Task: estimate the r²SCAN result for Pd2Ni (space group P-3m1).
Answer: G 69 GPa and Young's modulus (Y) 184 GPa

Q: What does r²SCAN give for V2ZrO4 (space group P3121)?
A: The K_0 is 181 GPa.

Q: What does r²SCAN give for Sr2BiAlO6 (space group Fm-3m)?
A: The average volume per atom is 12.5 Å³ per atom.

Task: estimate the r²SCAN result for LiBa2OsO6 (space group Fm-3m).
Answer: E_f -2.26 eV atom⁻¹

Q: What does r²SCAN give for the (0 1 1) surface of Ba7Sr6HgO28 (space group P-1) (remark: may be polar)?
A: The surface energy per unit area is 0.55 J/m^2.

Task: estimate the HSE result for Ga2Hg5Se8 (space group P-4).
Answer: average volume per atom 27.9 Å³ per atom

Q: What does r²SCAN give for InAgGeS4 (space group Pnma)?
A: The crystallographic density D_x is 4.53 g/cm3, the decomposition energy (negative if stable) is 62 meV per atom and the cohesive energy is 3.44 eV atom⁻¹.

Task: estimate the r²SCAN result for Be3TaN3 (space group P-6m2).
Answer: crystallographic density D_x 7.50 g/cm3, decomposition energy (negative if stable) 35 meV per atom and cohesive energy 6.02 eV atom⁻¹

Task: estimate the r²SCAN result for ThCoGa (space group P4/nmm).
Answer: average volume per atom 20.4 Å³ per atom

Q: What does r²SCAN give for Ir16Y7LiO48 (space group P31m)?
A: The crystallographic density D_x is 8.32 g/cm3, the decomposition energy (negative if stable) is 77 meV per atom and the cohesive energy is 5.47 eV atom⁻¹.

Task: estimate the r²SCAN result for CaLu2Hf3N6 (space group C2/m).
Answer: average volume per atom 12.4 Å³ per atom

Task: estimate the r²SCAN result for a neutral Nb vacancy defect (Vac_Nb) in RuNbB (space group Pmma).
Answer: vacancy-induced change in total magnetic moment 0.00 μB